Simulation summary

At the PBEsol level, interstitial O in α-Ti (P63/mmc) (in the lowest form on its migration path) (remark: this method missed its lab check) shows a defect relaxation volume of 4.0 Å³.